magnesium cobalt indium boride Mg<sub>2</sub>Co<sub>5</sub>InB<sub>2</sub> (P4/mbm)
functional: r²SCAN
PDOS(E<sub>F</sub>) of cobalt 3d orbitals per eV per atom of Co: 0.70
PDOS(E<sub>F</sub>) of indium 5s orbitals per eV per atom of In: 0.010
PDOS(E<sub>F</sub>) of indium 5p orbitals per eV per atom of In: 0.26
PDOS(E<sub>F</sub>) of boron 2p orbitals per eV per atom of B: 0.17

hafnium telluride Hf<sub>3</sub>Te<sub>4</sub> (C2/m)
functional: r2SCAN+rVV10
PDOS(E<sub>F</sub>) of hafnium 5d orbitals per eV per atom of Hf: 0.76
PDOS(E<sub>F</sub>) of tellurium 5s orbitals per eV per atom of Te: 0.005
PDOS(E<sub>F</sub>) of tellurium 5p orbitals per eV per atom of Te: 0.099